According to rVV10, C<sub>3</sub>H<sub>6</sub>N<sub>10</sub>O<sub>3</sub> in P1 (at 6 GPa) has a harmonic average of the effective mass of holes over crystal directions of 1.802 m₀.

At the HSE06 level, Al<sub>2</sub>Ga<sub>3</sub>N<sub>3</sub>As<sub>2</sub> in C2 shows an a of 10.79 Å, a unit cell dimension b of 4.907 Å, a c lattice constant of 7.713 Å, a mass density of 5.158 g/cm3, a mean distance to the closest neighbouring atom of 2.043 Å and an angle between the a and c axes of the conventional cell of 134.2 degrees.

According to TASK, InAl<sub>6</sub>BN<sub>8</sub> in P3m1 has an electron effective mass m* of 0.68 m₀.

According to MACE-MPA-0 (machine-learned potential), LiHg<sub>2</sub>GaTe<sub>4</sub> in I-4 has a C<sub>44</sub> of 16.37 GPa, a Hill-averaged Poisson ratio of 0.302, a longitudinal sound speed in the polycrystalline material of 2.621 km s⁻¹, a transverse acoustic velocity v<sub>T</sub> in polycrystalline form of 1.395 km s⁻¹ and a Debye temperature Θ<sub>D</sub> from the average sound velocity of 143.5 K.

At the GAM level, Ba<sub>2</sub>RuCdN in P4/mmm shows an enthalpy of formation of -0.01 eV per atom.

According to HSE06+D3(BJ), MgBrI in P6<sub>3</sub>mc (at 4 GPa) has a calculated bandgap energy of 4.27 eV.

At the MS1 level, Cs<sub>2</sub>LiRuC<sub>6</sub>N<sub>6</sub> in Fm-3m shows a net magnetic moment μ of 0.06 μB per atom.

At the r²SCAN level, AlB3As4 in R3m shows an enthalpy of formation of -0.06 eV per atom.

According to PBEsol, Nb<sub>8</sub>In in I4/mmm has a lowest zone-center optical phonon frequency (negative if imaginary) of 82.77 cm-1.

According to PBEsol+DMFT, GdCoGa2 in Cmmm has a maximum dynamically screened moment of a d shell in the paramagnetic state of 0.186 μB, a maximum instantaneous local moment of a d shell of 1.422 μB and a quasiparticle mass enhancement of 1.221.

At the r²SCAN+D3(BJ) level, TaTiVHfS<sub>8</sub> in P2/m shows an enthalpy of formation of -1.45 eV per atom.

According to HSE06, Nb<sub>2</sub>Ti<sub>3</sub>Cu<sub>4</sub> in P-3m1 has a calculated bandgap energy of 0.00 eV.

Experimentally, NbAl3 (I4/mmm) has a formation enthalpy of -28.4 kcal/mol (298 K). At the PBEsol level, NbAl<sub>3</sub> in Pm-3m shows an enthalpy of formation of -0.26 eV per atom.

According to HSE06, SrCu<sub>2</sub>O<sub>2</sub> in I4<sub>1</sub>/amd (-1% biaxial strain in the (100) plane) has an electron effective mass m* of 0.35 m₀.

According to LAK, Ca<sub>2</sub>FeBiO<sub>6</sub> in C2/m (remark: not the ground state) has a net magnetic moment μ of 0.50 μB per atom.

At the PET-OMat-S (machine-learned potential) level, USbAs in P4/nmm shows a lowest zone-center optical phonon frequency (negative if imaginary) of 48.46 cm-1.

According to PET-OMat-S (machine-learned potential), TiTa<sub>2</sub>Mo in F-43m has a B<sub>0</sub> of 172 GPa.

Experiment gives unstrained AlAs (zincblende, F-43m) a density of 3.76 g/cm³. According to r²SCAN, B8 AlAs (-2% uniaxial strain along [0001]) has an a of 3.778 Å, a c lattice constant of 5.784 Å, a mass density of 4.733 g/cm3, a mean distance to the closest neighbouring atom of 2.617 Å, a smallest first-neighbour distance of aluminum of 2.617 Å and a distance from aluminum to the furthest atom in its first coordination sphere of 2.617 Å.

According to PBEsol, ZnMnF<sub>6</sub> in P312 has a VRH shear modulus G of 34.67 GPa, an E<sub>Hill</sub> of 89.32 GPa, a C<sub>11</sub> of 102.1 GPa, a C<sub>12</sub> of 43.25 GPa, a C<sub>13</sub> of 53.78 GPa and a C<sub>33</sub> of 137.1 GPa.

At the MACE-MPA-0 (machine-learned potential) level, In<sub>4</sub>AlP<sub>4</sub>Sb in R3m (-0.5% uniaxial strain along [0001]) shows an energy relative to the unstrained structure of 0.193 meV per atom and a uniaxial stress (+ tensile, − compressive) of -0.460 GPa.

According to PBEsol+DMFT, CrCo2Ge in P4/mmm (-1.6% biaxial strain in the (110) plane) has a maximum dynamically screened moment of a d shell in the paramagnetic state of 2.883 μB and a maximum instantaneous local moment of a d shell of 3.271 μB.

According to TASK, ZnAl<sub>4</sub>As<sub>4</sub>S in R3m (-3.6% biaxial strain in the (0001) plane, other dimensions held) has an electron effective mass m* of 0.32 m₀.

According to PBEsol+SOC, Fe<sub>2</sub>CuPdTe<sub>8</sub> in C2/m has a calculated bandgap energy of 0.00 eV.

According to AM05+SOC, FeCoPt<sub>2</sub> in P4/mmm has a density of states within about 0.2 eV of the Fermi energy of 0.809 states/eV per atom, a highest spin moment of any atom of 2.946 μB and a largest magnitude of the atomic orbital moment μ<sub>L</sub> of 0.077 μB.